Computed values

Sr2Hf2O5Te (I422), at 6 GPa | r2SCAN | ΔV/V_0: -4.753 %
KNaFeF4 (I4mm), at 3 GPa | PBEsol | ΔV/V_0: -5.339 %
Ti3Hf3C4 (No. 156), at 4 GPa | r2SCAN | ΔV/V_0: -2.545 %
Hf3Zr3Al6C10 (P3m1), at 5 GPa | PBE | ΔV/V_0: -2.365 %
AgScC2 (No. 129), at 4 GPa | PBE | ΔV/V_0: -3.069 %
Ca2TiMnO6 (P4/mmm), at 4 GPa | LDA (remark: not the ground state) | ΔV/V_0: -1.829 %
Sb2PCl (No. 156), at 1.5 GPa | PBEsol | ΔV/V_0: -3.131 %
PtSn4Te10 (No. 164), at 6 GPa | rev-vdW-DF2 | ΔV/V_0: -8.766 %
SnCdO2 (No. 129), at 1 GPa | rVV10 | ΔV/V_0: -2.728 %
AlGaNi6 (No. 123), at 3 GPa | PBEsol | ΔV/V_0: -1.405 %
PbTlClI2 (No. 123), at 3 GPa | PBEsol | ΔV/V_0: -10.55 %
CuAgCl2 (No. 166), at 8 GPa | PBEsol | ΔV/V_0: -9.630 %